compound	space group	method	result
monoclinic ZnNiP₂O₇	P2₁/c, no. 14	r2SCAN+U	V_zz at the Zn nucleus 7.07 ×10²¹ V/m²; EFG asymmetry parameter η at the Zn site 0.08; size of the Zn NMR quadrupolar coupling C_Q 20.9 MHz; position of the highest-frequency peak in the zinc NQR spectrum 6.25 MHz; V_zz at the Ni nucleus -2.37 ×10²¹ V/m²; EFG asymmetry parameter η at the Ni site 0.28
trigonal Mg₂SnF₆	P3̄1m, no. 162	DFT-r2SCAN	V_zz at the Mg nucleus 0.40 ×10²¹ V/m²; EFG asymmetry parameter η at the Mg site 0.00; size of the Mg NMR quadrupolar coupling C_Q 1.94 MHz; position of the highest-frequency peak in the magnesium NQR spectrum 0.581 MHz; V_zz at the Sn nucleus -2.05 ×10²¹ V/m²; EFG asymmetry parameter η at the Sn site 0.00
rhombohedral ZrNb₃O₆	R3̄, no. 148	DFT-r2SCAN	V_zz at the Zr nucleus 5.07 ×10²¹ V/m²; EFG asymmetry parameter η at the Zr site 0.00; size of the Zr NMR quadrupolar coupling C_Q 21.6 MHz; position of the highest-frequency peak in the zirconium NQR spectrum 6.47 MHz; V_zz at the Nb nucleus 5.02 ×10²¹ V/m²; EFG asymmetry parameter η at the Nb site 0.46
C6H10N8O12Sr	C2/c	r2SCAN+rVV10	V_zz at the Sr nucleus 5.72 ×10²¹ V/m²; EFG asymmetry parameter η at the Sr site 0.18; size of the Sr NMR quadrupolar coupling C_Q 42.2 MHz; position of the highest-frequency peak in the strontium NQR spectrum 7.01 MHz
triclinic C₂₀H₂₈NiS₆	P1̄, no. 2	r2SCAN+rVV10	V_zz at the Ni nucleus -10.3 ×10²¹ V/m²; EFG asymmetry parameter η at the Ni site 0.95; size of the Ni NMR quadrupolar coupling C_Q 40.4 MHz; position of the highest-frequency peak in the nickel NQR spectrum 23.0 MHz
tetragonal EuFe₂P₂	I4/mmm, no. 139	DFT-r2SCAN	V_zz at the P nucleus 1.31 ×10²¹ V/m²; EFG asymmetry parameter η at the P site 0.95
Au4SnSb	C2/m	DFT-r2SCAN	V_zz at the Sn nucleus 9.67 ×10²¹ V/m²; EFG asymmetry parameter η at the Sn site 0.21; V_zz at the Sb nucleus -2.87 ×10²¹ V/m²; EFG asymmetry parameter η at the Sb site 0.75; size of the Sb NMR quadrupolar coupling C_Q 37.7 MHz; position of the highest-frequency peak in the antimony NQR spectrum 10.4 MHz
monoclinic TlAc(SeO₄)₂	C2/m, no. 12	DFT-r2SCAN	V_zz at the Tl nucleus -9.26 ×10²¹ V/m²; EFG asymmetry parameter η at the Tl site 0.44; V_zz at the Ac nucleus -50.3 ×10²¹ V/m²; EFG asymmetry parameter η at the Ac site 0.24; V_zz at the Se nucleus -5.46 ×10²¹ V/m²; EFG asymmetry parameter η at the Se site 0.71
tetragonal SrMgAgGe₂	I4̄m2, no. 119	DFT-r2SCAN	V_zz at the Sr nucleus 1.88 ×10²¹ V/m²; EFG asymmetry parameter η at the Sr site 0.00; size of the Sr NMR quadrupolar coupling C_Q 13.8 MHz; position of the highest-frequency peak in the strontium NQR spectrum 2.31 MHz; V_zz at the Mg nucleus -0.83 ×10²¹ V/m²; EFG asymmetry parameter η at the Mg site 0.00
cubic ordered CsSr₀.₂₅Ca₀.₇₅Br₃	Im3̄m, no. 229	r2SCAN+rVV10	V_zz at the Cs nucleus 0.74 ×10²¹ V/m²; EFG asymmetry parameter η at the Cs site 0.00; size of the Cs NMR quadrupolar coupling C_Q 0.061 MHz; position of the highest-frequency peak in the cesium NQR spectrum 0.013 MHz; V_zz at the Sr nucleus 0.00 ×10²¹ V/m²; V_zz at the Ca nucleus -0.85 ×10²¹ V/m²
BaRh2Ge2	I4/mmm	DFT-r2SCAN	V_zz at the Ba nucleus -12.5 ×10²¹ V/m²; EFG asymmetry parameter η at the Ba site 0.00; size of the Ba NMR quadrupolar coupling C_Q 71.5 MHz; position of the highest-frequency peak in the barium NQR spectrum 35.7 MHz; V_zz at the Rh nucleus 0.94 ×10²¹ V/m²; EFG asymmetry parameter η at the Rh site 0.00
rhombohedral BaSr₂Np₃N₈	R3m, no. 160	DFT-r2SCAN	V_zz at the Ba nucleus -4.49 ×10²¹ V/m²; EFG asymmetry parameter η at the Ba site 0.01; size of the Ba NMR quadrupolar coupling C_Q 25.6 MHz; position of the highest-frequency peak in the barium NQR spectrum 12.8 MHz
orthorhombic AgZnGa₂	Pmna, no. 53	DFT-r2SCAN	V_zz at the Ag nucleus 7.40 ×10²¹ V/m²; EFG asymmetry parameter η at the Ag site 0.30; V_zz at the Zn nucleus 5.20 ×10²¹ V/m²; EFG asymmetry parameter η at the Zn site 0.14; size of the Zn NMR quadrupolar coupling C_Q 15.3 MHz; position of the highest-frequency peak in the zinc NQR spectrum 4.59 MHz
HfTi6Bi	Amm2	DFT-r2SCAN	V_zz at the Hf nucleus -15.2 ×10²¹ V/m²; EFG asymmetry parameter η at the Hf site 0.11; size of the Hf NMR quadrupolar coupling C_Q 1238 MHz; position of the highest-frequency peak in the hafnium NQR spectrum 265 MHz; V_zz at the Bi nucleus -9.39 ×10²¹ V/m²; EFG asymmetry parameter η at the Bi site 0.19
monoclinic KTl₂ReF₈	P2/m, no. 10	DFT-r2SCAN	V_zz at the Re nucleus -28.1 ×10²¹ V/m²; EFG asymmetry parameter η at the Re site 0.34; size of the Re NMR quadrupolar coupling C_Q 1316 MHz; position of the highest-frequency peak in the rhenium NQR spectrum 387 MHz
monoclinic Na₃GeTe₃	P2₁/c, no. 14	r2SCAN+rVV10	V_zz at the Ge nucleus -3.81 ×10²¹ V/m²; EFG asymmetry parameter η at the Ge site 0.22; size of the Ge NMR quadrupolar coupling C_Q 18.1 MHz; position of the highest-frequency peak in the germanium NQR spectrum 3.00 MHz